First-principles data

When In5GaP3As3 (Cm) is calculated with GGA-PBE, the volume is 27.3 Å³ per atom. When CdZn3O4(11-20) surface (P3m1) (8.4 Å slab) is calculated with PBE0+D3(BJ)-ATM, the electron affinity is 4.05 eV. When Y6Sc6In3Si2N13 (Cm) (dopants on nearby sites) is calculated with GGA-PBEsol, the lattice constant a is 5.954 Å, the lattice constant b is 10.15 Å, the lattice constant c is 14.08 Å and the shortest distance between the two Si atoms is 2.243 Å. We ran MACE-MPA-0+D3(BJ) (machine-learned potential) on a sheet of 3R-MoS2 (R3m) (4 layers) and found that its cleavage energy is 0.63 J/m². When KLaHf2O6(100) surface (I-42m) (11.4 Å slab) is calculated with GGA-PBE, the ionization energy is 5.68 eV. When the (11-20) surface of AgInTe2 (R3m) (6.6 Å film) is calculated with GGA-PBEsol, the mean distance to the nearest neighbour is 2.768 Å, the distance between the film's outermost nuclei is 5.263 Å and the shortest distance between two atoms is 2.695 Å. We ran LDA on a two-dimensional crystal of Sb4SeTe5 (P2/m) (layer number N = 1) and found that its electron affinity is 4.31 eV. When BGa2Al3Sb6 (Cm) is calculated with TPSS, the calculated band gap is 0.77 eV.